At the rSCAN level, Cs2ZnClI3 in Immm shows a mh* (harmonic average over directions) of 4.068 m0. According to r2SCAN+D3(BJ), C2H7N3S2 in P-1 (at 2 GPa) (remark: doubtful) has a mh* (harmonic average over directions) of 3.633 m0. According to r2SCAN, Pb3Zn2Se2Te3 in Imm2 (remark: doubtful: the gap is so narrow that the bands may be inverted) has a mh* (harmonic average over directions) of 0.472 m0. At the PBEsol level, Cd3Hg2Te6Zn in Cm, #8 (remark: doubtful: the gap is so narrow that the bands may be inverted) shows a mh* (harmonic average over directions) of 0.062 m0. According to r2SCAN+D3(BJ), AsBiS3 in R3m, #160 (remark: doubtful: two programs disagree under rVV10) has a mh* (harmonic average over directions) of 0.617 m0. At the r2SCAN+D3(BJ) level, SnH2F2 in C2/c (at 4 GPa) shows a mh* (harmonic average over directions) of 0.724 m0. At the r2SCAN level, Ag3FO4S in P-43m, #215 (-3.6% biaxial strain parallel to (001)) shows a mh* (harmonic average over directions) of 1.424 m0, a strain energy of 5.188 meV per atom and an average in-plane stress (σxx + σyy)/2 (tensile > 0) of -1.837 GPa. According to r2SCAN, AsGa2In3P4 in I-4m2, #119 (at 6 gigapascals) has a mh* (harmonic average over directions) of 0.202 m0. According to r2SCAN, CdHg2MgTe4 in I-42m, #121 has a mh* (harmonic average over directions) of 0.161 m0, a G_VRH of 13.78 GPa, an E_VRH of 37.04 GPa, a single-crystal elastic constant C11 of 50.60 GPa and a single-crystal elastic constant C12 of 34.37 GPa. Measurements on unstrained SnSe (orthorhombic, distorted NaCl, Pnma) find a hole mass of 0.15 m_e. According to rVV10, SnSe in P21/m (-3% uniaxial strain along [100]) has a mh* (harmonic average over directions) of 0.088 m0, a strain energy of 1.822 meV per atom and an axial stress under uniaxial loading (tensile positive) of -0.775 GPa. According to optB88-vdW, C5H3Br2N in Fmm2, #42 has a mh* (harmonic average over directions) of 1.272 m0. At the r2SCAN level, AgSbS2 in Pnma (-0.5% biaxial strain in the (010) plane) shows a mh* (harmonic average over directions) of 1.446 m0, a strain energy of 0.276 meV per atom and an average in-plane stress (σxx + σyy)/2 (tensile > 0) of -0.350 GPa.